Compound	Symmetry	Functional	Result
Na4CdP2	R-3m	r2SCAN+rVV10 shifted to the HSE06 gap	long-wavelength index of refraction 2.41; optical dielectric constant 5.82; refractive index at 589 nm 2.88; static electronic birefringence 0.617; birefringence Δn at 589 nm 0.915; threshold energy for direct absorption of 1 per micrometer 2.00 eV
MgZr5In3	P63/mcm	r2SCAN	unscreened plasma frequency 3.21 eV; vF,rms 3.50 ×10⁵ m/s; bulk resistivity × electron mean free path 17.4 ×10⁻¹⁶ Ω m²; smallest principal plasma frequency 1.98 eV; maximum plasma frequency 4.81 eV; resistivity–mean free path product along the best axis 7.93 ×10⁻¹⁶ Ω m²
cubic Ba3Rh4Sn4	I-43m	r2SCAN	DOS at the Fermi level (SOC included) 0.51 per eV per atom
orthorhombic La6Ag5Sb	Immm	r2SCAN	density of states at the Fermi level 0.94 per eV per atom
Zr3Se4	Cmmm	r2SCAN	calculated energy band gap 0.0 eV
triclinic C7H15B10N	P-1	HSE06	calculated min. direct gap 5.32 eV; calculated energy gap including spin-orbit interaction 5.29 eV
monoclinic AuAlTe2	Cc	r2SCAN+rVV10	B/G ratio 1.60; longitudinal acoustic velocity 2.32 km/s; shear-wave speed cs 1.35 km/s; mean sound speed 1.50 km/s; Debye temperature 144 K; κph,min 0.29 W/(m·K)
Ti5Rh2In4	Pbam	r2SCAN	unscreened plasma frequency 2.43 eV; vF,rms 2.92 ×10⁵ m/s; bulk resistivity × electron mean free path 27.1 ×10⁻¹⁶ Ω m²; smallest principal plasma frequency 1.52 eV; maximum plasma frequency 3.53 eV; resistivity–mean free path product along the best axis 15.0 ×10⁻¹⁶ Ω m²
tetragonal Cs3Mn2Cl7	I4/mmm	r2SCAN+U+rVV10 shifted to the HSE06 gap	threshold energy for direct absorption of 1 per micrometer 5.64 eV; calculated E_onset − Eg 0.20 eV; threshold energy for direct absorption of 10 per micrometer 5.77 eV; α_dir(589 nm) 0.00 per μm; photovoltaic efficiency limit of a 0.5 μm film from direct optical transitions 0.0 %
tetragonal LaNiCuSn2	P4/nmm	r2SCAN	unscreened plasma frequency 4.74 eV; vF,rms 6.44 ×10⁵ m/s; bulk resistivity × electron mean free path 14.9 ×10⁻¹⁶ Ω m²; smallest principal plasma frequency 3.94 eV; maximum plasma frequency 5.09 eV; resistivity–mean free path product along the best axis 12.7 ×10⁻¹⁶ Ω m²
triclinic Mn5(SO4)(OH)8	P-1	r2SCAN+U	valence-band separation Ev1 − Ev2 within the VBM spin channel 0.03 eV
monoclinic Fr2Tl3Br5	C2/m	r2SCAN+rVV10	enthalpy of formation -1.3 eV atom⁻¹